Computed values

When PdInSn (space group P4mm) (at 4 GPa) is calculated with DFT-PBEsol (remark: doubtful), the electronic density of states near the Fermi level (within about 0.2 eV) is 0.432 states/eV per atom.
When Hf₅TaVC₃ (space group P3m1) (at 1.5 GPa) is calculated with DFT-PBEsol, the electronic density of states near the Fermi level (within about 0.2 eV) is 0.582 states/eV per atom, the spin polarization ratio near the Fermi energy is -0.27 % and the largest atomic spin magnetic moment is 0.904 μ_B.